Within v2-sregTM, Fe2SiGe (space group P21) is found to have a DOS within ~0.2 eV of EF of 0.723 states/eV per atom, a spin polarization near the Fermi level of -72.36 % and a maximum site-projected spin moment of 1.145 μB.